Calculated properties

formula, space group, case, method, remark, formation energy of a close antisite pair [eV]
La6Cu2C, "P2_1/c, No. 14", "copper–lanthanum anti-site defect pair, charge: 0", r²SCAN, -, 2.24
Sc2CoIn, "P4/mmm, No. 123", "cobalt–indium anti-site defect pair, charge: 0", r²SCAN, -, 1.16
EuMgSi, "Pnma, No. 62", "europium–magnesium anti-site defect pair, charge: 0", r²SCAN, -, 1.35
Cr4As3, Cm, "As and Cr on each other's sites, charge: 0", r²SCAN, -, 2.86
zinc-blende ZnS, F-43m, "S and Zn on each other's sites, charge: 0", r²SCAN, -, 7.51
PrFeGe3, "I4mm, No. 107", "iron–germanium anti-site defect pair, charge: 0", r²SCAN, -, 1.49
cubic ScB12, -, "boron–scandium anti-site defect pair, charge: 0", r²SCAN, "ends as another defect, in which an exchanged atom lies far from the site that it was given", 6.45
La3Sn5, Cmcm, "La and Sn on each other's sites, charge: 0", r²SCAN, -, 1.58
rhombohedral GeTe, -, "germanium–tellurium anti-site defect pair, charge: 0", r2SCAN+rVV10, -, 1.26
DyZn2, "Imma, No. 74", "dysprosium–zinc anti-site defect pair, charge: 0", r²SCAN, -, 2.90
Sc2WO6, P42/mnm, "Sc and W on each other's sites, charge: 0", r²SCAN, -, 0.93
ZrTi7N8, "Fm-3m, No. 225", "titanium–zirconium anti-site defect pair, charge: 0", r²SCAN, -, -0.15